DFT results

At the LAK on r2SCAN geometries level, a Ga atom (neighbours O at 1.87, 1.88, 1.88, 1.93 and 2.11 Å; nearest metal Ga at 3.12 Å; 5.09 Å from the defect) at an O vacancy with one H 3.4 Å away (charge 0; as H on metal; the missing O was bonded to 3 In and 1 Ga; the metals nearest to the vacant site are In at 1.6 Å, Ga at 2.2 Å, In at 2.3 Å, In at 3.3 Å and Ga at 3.6 Å) in a-InGaO (In:Ga = 1:1) (remark: not checked against measurements; a learned potential made the glass; the isotropic part lacks core polarization; this form is never the stable one in HSE06) shows an a_iso for ⁶⁹Ga of 25.0 MHz, a ⁶⁹Ga principal HFCC (smallest in magnitude) of 23.0 MHz, a principal ⁶⁹Ga hyperfine coupling constant of intermediate magnitude of 23.3 MHz and a largest-magnitude principal component of the gallium-69 hyperfine interaction of 28.8 MHz.